DFT results

Within RPBE//rev-vdW-DF2, the reaction Si3H8* → SiH3SiH2* + SiH3* on Mo/Si-terminated tetragonal MoSi2(110) (remark: an adsorbate has partly split; it probably has a faster way to split) is found to have an E_TS − E_IS, with the adsorbed reactant as initial state of 0.15 eV. Within RPBE//rev-vdW-DF2, the reaction Ru(dmbd)(CO)3* → Ru(CO)3* + dmbd* on Ru(0001) precovered with 7.5 NH per nm² (1.59 nm² cell, dmbd: 2,3-dimethylbutadiene) (remark: a lower path may have been missed; only an estimate, as no saddle converged; the reactant is unbound in this method, so this means little) is found to have an E_TS − E_IS, with the adsorbed reactant as initial state of 0.22 eV.